DFT results

DFT (LDA) predicts that Zr10AgAu (C2/m) has a calculated bandgap energy of 0.00 eV.
hybrid DFT (HSE06) gives BaAlZn2 (Fm-3m) a calculated bandgap energy of 0.00 eV.